First-principles data

Formula  Symmetry  Method  Result
Na4Ni5Pd  Cm  PBEsol  volume 17.3 A^3/atom
CsNaMnTe2  I-4m2  r²SCAN  magnetization M 1.00 Bohr magnetons per atom